Simulation summary

| formula | system | functional | bond length S-Cu (at the defect, 64-site cell, one k-point) [Å] | net spin moment [μB] |
|---|---|---|---|---|
| AsGa | pair made of Cu substituting for Ga and S substituting for As, defect charge -1, point group C3v | r²SCAN | 2.348 | 0 |